Computed values

Compound; Space group; System; Method; Remark; Result
substitutionally Sb-doped Σ5 (210)[001] symmetric tilt GB in fcc Cu; -; 1 Sb/(0.14 nm² GB), tension ⊥ GB, T = 0 K, fixed lateral cell, 30-site bicrystal, min. width 3.6 Å, GB–GB distance 12 Å, ε vs. clean bicrystal length, tension > 0; RPBE; -; "normal stress (at 18% strain) 10.6 GPa; normal stress (at 19.5% strain) 11.1 GPa"
bare W(110) compared with AlN(0001) terminated on its top Al atoms by NH₂ (three sites in four) and NH₃ (one site in four); -; "initial uptake of tetrakis(dimethylamido)hafnium after the inhibitor butanal (100 Pa; a full layer wherever it stays), under 10 Pa of precursor"; transition-state theory on optB88-vdW//r2SCAN+rVV10 (no better than guessing on published processes); "r2SCAN+rVV10 missed its lab check on sticking probabilities; first steps on ideal surfaces, not a film's selectivity; this approach missed its lab check on selectivity; uptake on AlN is rough; uptake on W(110) may be too high"; "log10 of the uptake rate on W(110) over that on AlN (150 °C) -9.0; log10 of the uptake rate on W(110) over that on AlN (250 °C) -7.8; log10 of the uptake rate on W(110) over that on AlN (350 °C) -6.9"
amorphous 5:1:6 indium-gallium-zinc oxide; -; "O atom (bonded to 1 Ga and 2 Zn; 3.42 Å from the defect) at an O vacancy (charge +2; the missing O was bonded to 3 In and 1 Zn; nearest metals In at 2.4 Å, In at 2.5 Å, Zn at 2.7 Å, In at 2.9 Å and Zn at 3.1 Å)"; HSE06 on r2SCAN geometries; "such values missed their lab check; a learned potential made the glass"; quadrupole coupling C_Q of ¹⁷O 3.83 MHz
a-In-Zn-O (cation ratio In:Zn = 5:1); -; "Zn atom (bonded to 3 O; to 4 O without the defect; 1.71 Å from the defect) at an O vacancy (charge 0; the missing O was bonded to 1 In and 2 Zn; nearest metals In at 1.7 Å, Zn at 1.7 Å, Zn at 2.6 Å, In at 3.5 Å and In at 3.6 Å)"; HSE06 on r2SCAN geometries; "such values missed their lab check; a learned potential made the glass"; quadrupole coupling C_Q of ⁶⁷Zn 18.7 MHz
alpha-quartz SiO₂; -; point defect Re_Si, charge -1, spin 2, about C2 symmetry, nucleus: Re with 4 O at 1.95 to 1.98 Å, part of the defect and with the most spin; PBEsol on HSE06 geometries; "transition-metal guests' couplings missed their lab check; the ground state is unsure; the orbital term is left out, and may be large"; "isotropic ¹⁸⁷Re hyperfine coupling a 1045 MHz; axial ¹⁸⁷Re hyperfine coupling b (A∥ = a + 2b) -11.3 MHz"
monoclinic ZnGaInO₄; P2/m; point defect Nᵢ, Ga and Zn ordered in rows, charge +1, spin 1, about Cs symmetry, nucleus: N with 1 O at 1.24 Å and 2 In at 2.26 Å, part of the defect and with the most spin; PBEsol on HSE06 geometries; this charge is never the stable one; "isotropic ¹⁴N hyperfine coupling a 14.8 MHz; axial ¹⁴N hyperfine coupling b (A∥ = a + 2b) -15.2 MHz; quadrupole coupling eQVzz/h of ¹⁴N 1.71 MHz; net spin on the atom (in its Voronoi cell) 1.091 electrons"
benzotriazole adsorbed on bare α-Al2O3(0001); -; intact molecule, surface coverage 0.73 nm^-2; RPBE-D3//r2SCAN+rVV10; -; adsorption energy (negative if bound) -1.88 eV
monolayer H-MoTe2 on a polar monolayer of CuInP2S6; -; √3×√3 on 1×1 cells, rotated by 30°, the polar layer strained to fit, the polar layer's dipole away from H-MoTe2, which lies on its side without the Cu; optB86b-vdW; not checked against measurements; "valence band offset (H-MoTe2's edge minus the polar layer's) 1.257 eV; valence band edge of H-MoTe2 relative to the vacuum below the polar layer -4.704 eV; conduction band offset (H-MoTe2's edge minus the polar layer's) 0.739 eV; conduction band edge of H-MoTe2 relative to the vacuum below the polar layer -3.539 eV"
reaction W((CH3)3CN)2(N(CH3)2)2(g) + 2/3 Si3H8(g) → WSi2(s) + 2 CH3C(CH2)CH3(g) + 2 CH3NCH2(g) + 5/3 H2(g) + 2 NH3(g); -; -; RPBE//rev-vdW-DF2; this method missed its lab check, putting depositions too far uphill; "electronic reaction energy 0.32 eV; reaction free energy with each gas at 1 bar (200 °C) -3.94 eV; reaction free energy with each gas at 1 bar (300 °C) -4.77 eV; reaction free energy with each gas at 1 bar (400 °C) -5.60 eV"
hexagonal AlN; P6₃mc; Zn solute atom at an Al lattice site near the I1 SF on (0001), net charge -1 e; PBEsol on r2SCAN geometries; not checked against measurements; "segregation energy (on the site nearest the fault plane, negative if bound, from the side of the polar fault on which the guest's energy is lower) 0.175 eV; segregation energy (on the lowest site near the fault, negative if bound, from the side of the polar fault on which the guest's energy is lower) -0.025 eV"
SiHCH3 adsorbed on Si-terminated CoSi2(111); -; -; optB88-vdW//rev-vdW-DF2; the same calculation in rev-vdW-DF2 missed its lab check; formation energy (against CH4(g), SiH4(g) and H2(g)) -0.57 eV
aqueous cleavage of the Zn-O bond of Zn(OH)(H2O)2-OIn(OH)2(H2O) (a cluster model of an oxide of In, Ga, Zn or Sn, such as IGZO or ITO) by H2O2 (keeping its O-O bond); -; 3 additional explicit water molecules, 1 M etchant, pathway in which the metal first binds the incoming group; ωB97M-V/SMD//B3LYP-D4; "this method missed its lab check; the metal has fewer neighbors than in many solids, so may react far more easily than its film; the metal may hold too few waters; ωB97M-V's barriers on metals are below measured ones; forms with a further bridge, which can be much lower, were left out"; "gas-phase electronic part of the Gibbs energy barrier at 25 °C 25.0 kJ/mol; continuum solvation part of the Gibbs energy barrier at 25 °C 9.1 kJ/mol; zero-point part of the Gibbs energy barrier at 25 °C -4.3 kJ/mol; thermal enthalpy part of the Gibbs energy barrier at 25 °C -0.9 kJ/mol; entropic (-TΔS) part of the Gibbs energy barrier at 25 °C 3.0 kJ/mol"
silver at the coincidence-site-lattice interface between copper (111) and tantalum-terminated rock-salt TaN(111); -; A = 0.72 nm² per solute, coincidence lattice of 13:9 surface meshes, azimuthal rotation 13.9°, TaN strained by -2.3% and -2.3%; r²SCAN; "this method missed its lab check; an idealized interface, with no sites tried inside the TaN; the partner has distorted; the conductor would break within itself first"; "Rice-Wang change in the work of separation per solute atom (negative if embrittling) (solute on the Cu fracture surface) -0.45 eV; change in the work of separation per area (solute on the Cu fracture surface) -0.10 J/m²"
WOI on W(110); -; -; rev-vdW-DF2; this method missed its lab check on binding energies; "harmonic free energy of adsorption at 10 Pa (200 °C) -5.41 eV; harmonic free energy of adsorption at 10 Pa (300 °C) -5.10 eV; harmonic free energy of adsorption at 10 Pa (400 °C) -4.80 eV"
free pair of neutral cadmium and osmium atoms; -; lowest-energy electronic solution found, head-on encounter, energy as E_CM; scalar-relativistic CCSD(T); not checked against measurements; distance of closest approach (at 300 eV) 0.982 Å
H-covered Si(001)-2×1, strained by −1.5% in its plane; -; "reaction Si3H8(g) + H* → SiH3* + Si2H6(g) (exchange with a surface group; the molecule's Si atom gives one of its own H atoms to the leaving group, and takes the surface's) at a surface Si atom, 2.29 nm² cell"; transition-state theory on r2SCAN+rVV10; "not checked against measurements; a higher saddle may lie on the way"; "log10 of the rate of crossing the barrier in s⁻¹ (from the gas at 1 Torr, per free site, 400 °C) -10.5; log10 of the rate of crossing the barrier in s⁻¹ (from the gas at 1 Torr, per free site, 600 °C) -7.7; log10 of the rate of crossing the barrier in s⁻¹ (from the gas at 1 Torr, per free site, 800 °C) -5.9; log10 of the rate of crossing the barrier in s⁻¹ (from the gas at 1 Torr, per free site, 1000 °C) -4.7; log10 of the rate constant of crossing the barrier in s⁻¹ (from the adsorbed state, 400 °C) -1.3; log10 of the rate constant of crossing the barrier in s⁻¹ (from the adsorbed state, 600 °C) 2.0"
ZnO (wurtzite), Cd content 33.3% of cation sites; -; cell and ions relaxed to zero stress, single Zn₃₂Cd₁₆O₄₈ SQS cell; HSE; not checked against measurements; electromechanical coupling kt² 9.3 %
c-BAs; -; point defect O_As, Q = -1 e, N_unpaired = 2, off-site relaxation of O, free-carrier scattering omitted; PBEsol (partly with r2SCAN force constants) + T-matrix and Boltzmann transport; "the same calculation in r2SCAN missed its lab check on dopants that give free carriers; leaves out scattering by the defect's spin or reorientation; from a small supercell, whose images affect the defect strongly"; "lattice thermal conductivity at 300 K (1e17 defects/cm³) 1220 W/(m K); lattice thermal conductivity at 300 K (1e18 defects/cm³) 1000 W/(m K); lattice thermal conductivity at 300 K (1e19 defects/cm³) 409 W/(m K); lattice thermal conductivity at 300 K (1e20 defects/cm³) 112 W/(m K); lattice thermal conductivity at 300 K (1e21 defects/cm³) 37.3 W/(m K)"
scission of chemisorbed CCHCHCHCHC into adsorbed CHCHCHC and adsorbed CHC on CsCl-type RuSi(110) with Ru/Si termination; -; -; harmonic transition-state theory on RPBE//rev-vdW-DF2; -; "log10 of the forward rate constant in s⁻¹ (200 °C) -1.0; log10 of the forward rate constant in s⁻¹ (300 °C) 1.5; log10 of the forward rate constant in s⁻¹ (400 °C) 3.3; log10 of the backward rate constant in s⁻¹ (300 °C, per site at unit coverages) 8.9"
the gas-phase dissociative ionization e⁻ + BMe2(SMe) → BMe(SMe)⁺ + CH3 + 2 e⁻; -; -; r2SCAN-D4//ωB97X-D3(BJ); not checked against measurements; thermochemical threshold energy at 0 K 10.45 eV
wurtzite-structure GaN containing 33.3 at.% zinc and 16.7 at.% tantalum relative to total cations; -; fully relaxed, one Ga₂₄Zn₁₆Ta₈N₄₈ SQS, lowest unconstrained polarization switching pathway found for 48 f.u.; r²SCAN; not checked against measurements; switching barrier 51.4 meV per formula unit
alpha-AlF₃; R-3c; point defect La_Al, under the most favourable growth conditions for the dopant, Δμ_La = -2.52 eV and Δμ_Al = 0 eV relative to the elemental phases; r2SCAN with HSE06 band edges + a polaron self-interaction correction; "not converged with the cell's size; not checked against measurements"; formation energy with Fermi level at valence band top (charge +1) 0.88 eV
Nb on Ti's site in free-standing monolayer TiS3; -; -; rev-vdW-DF2; -; most stable charge with Fermi level in mid gap 0.00 e
Ir adatom on a free-standing 1H-WS₂ monolayer with a nearest-neighbour S divacancy in the top layer; -; -; r2SCAN+rVV10; "not checked against measurements; the highest hop lies on one face, not in the crossing"; "barrier to pass through the sheet from where it lands (from above) 4.07 eV; barrier to pass through the sheet from where it lands (from below) 1.43 eV"
gas-phase oxidative addition Rh(EtCp) + SiH4 → RhH(EtCp)(SiH3); -; -; ωB97X-D3(BJ); -; "Si-H distance (broken bond, in the product) 2.31 Å; Si-H Mayer bond order (broken bond, in the product) 0.14; Rh-Si distance (new bond in the product) 2.14 Å; Rh-Si Mayer bond order (new bond in the product) 1.17; Rh-H distance (new bond in the product) 1.56 Å; Rh-H Mayer bond order (new bond in the product) 0.79"
anatase (TiO₂); -; point defect Fe_Ti, charge +2, spin 2, about Cs symmetry, nucleus: O with 1 Fe at 1.84 Å and 2 Ti at 1.98 Å, 1.84 Å from the atom with the most spin; DD-PBE0 on HSE06 geometries; a lower, rearranged state exists; "isotropic ¹⁷O hyperfine coupling a -2.41 MHz; axial ¹⁷O hyperfine coupling b (A∥ = a + 2b) -5.01 MHz; quadrupole coupling eQVzz/h of ¹⁷O -4.60 MHz; net spin on the atom (in its Voronoi cell) 0.046 electrons"
a-HfO₂ (6.7 OH/nm²); -; "surface O atom (bonded to H and Hf, and to Hf of the adsorbate; donating an H bond to O; level with the adsorbate-free surface's top heavy atom) beside intact adsorbed HfCp(NMe2)3, θ = 0.84 nm⁻²"; r2SCAN+rVV10; "one small patch, and a learned potential made the glass; at best metastable, as a reacted form is lower; a bond of the surface opens"; "bond length O-H 1.00 Å; bond length O-Hf 2.08 Å; bond length O-Hf (to the adsorbate) 2.14 Å; hydrogen-bond length from H to its acceptor (donated to O) 1.59 Å"
polar orthorhombic (Pca21) Hf₀.₅Zr₀.₅O₂ with Al on 6.25% of the cation sites and compensating vacancies on 1.56% of the O sites; -; film orientation (001), -3% biaxial strain, Hf₁₅Zr₁₅Al₂O₆₃ simulation cell, one quasi-random structure; r2SCAN+rVV10; -; "mean Born effective charge of Al 3.38 e; mean Born effective charge of Hf 5.20 e; mean Born effective charge of Zr 5.30 e; mean Born effective charge of O -2.61 e"
orthorhombic CuLa₂Ge₆; Amm2; r²SCAN meta-GGA geometry, axes labelled c, a, b from longest to shortest; HSE; -; ballistic conductance per area (across the (111) plane) 0.310 ×10¹⁵ S/m²
polar orthorhombic (Pca21) ZrO2 with Fe on 18.8% of the cation sites and compensating vacancies on 4.69% of the O sites; -; stress-free, one quasi-random Zr26Fe6O61 cell; HSE; not checked against measurements; calculated band gap (counting any defect levels) 3.36 eV
cubic Al; Fm-3m; Cd substituting for Al at the unstable stacking fault for 1/6[11-2] slip on (111); r²SCAN; not checked against measurements; "segregation energy (on the site nearest the fault plane, negative if bound) -0.069 eV; change in the fault energy per 1% of sites (estimated for a dilute random solution) -2.8 mJ/m²"
rocksalt-phase GaN, O on 6.25% of anion sites, compensating cation vacancies on 2.08% of cation sites; -; relaxed lattice, Ga₄₇N₄₅O₃ simulation cell; GGA-PBEsol; the same calculation in r2SCAN+rVV10 missed its lab check; energy relative to the wurtzite phase 801.1 meV per formula unit